Calculated properties

MgNiO2 (space group Pmmm, #47), point defect Fe_Ni, 1 in 8; DFT-PBEsol (remark: doubtful: the moment doesn't fit the electron count, so bands are partly filled on this k-mesh); net μ_spin per cell: 2.228 μ_B; highest spin magnetic moment among all atomic sites: 3.291 μ_B
Ti3Pt2Zn (space group Pmma, #51), vanadium substituting for Ti (next to 4 Pt, 4 Ti and 4 Zn), 1 in 12; DFT-HSE06 (remark: doubtful); net μ_spin per cell: 9.857 μ_B
Cs2MoF5 (space group P4/mmm, #123), neutral point defect v_F (6-fold site), 32-atom cell; Hartree-Fock; net μ_spin per cell: 1 μ_B; highest spin magnetic moment among all atomic sites: 2.723 μ_B
hexagonal YGaO3 (space group P6_3cm, #185), point defect Sr_Y (site 1 of 2), 1 in 6; DFT (LDA); net μ_spin per cell: 0.997 μ_B; highest spin magnetic moment among all atomic sites: 0.229 μ_B
Mo3VS6Se2 (space group P-6m2, #187), neutral point defect H_i, 36-atom cell; HSEsol (remark: doubtful); net μ_spin per cell: 0.500 μ_B; highest spin magnetic moment among all atomic sites: 0.246 μ_B
Cu2CdSnTe4 (space group I-42m, #121), point defect Mo_Cd, 1 in 4; r²SCAN+rVV10 (remark: doubtful: the moment doesn't fit the electron count, so bands are partly filled on this k-mesh); net μ_spin per cell: 1.625 μ_B; highest spin magnetic moment among all atomic sites: 1.104 μ_B
Rb2GeCl4Br2 (space group I4/mmm, #139), point defect Te_Cl, 1 in 16; DFT-r2SCAN; net μ_spin per cell: 1 μ_B; highest spin magnetic moment among all atomic sites: 0.459 μ_B
Sr2AlNbO6 (space group Fm-3m), Pt substituting for Nb, 1 in 4; DFT-PBEsol; net μ_spin per cell: 0.999 μ_B; highest spin magnetic moment among all atomic sites: 0.351 μ_B